GeSi$_{5}$N$_{8}$ (I-4, No. 82) | GGA-PBE | calculated band gap 3.6 eV
Li2PbHfSe4 (Pmm2) | HSE06@PBE | calculated band gap 1.1 eV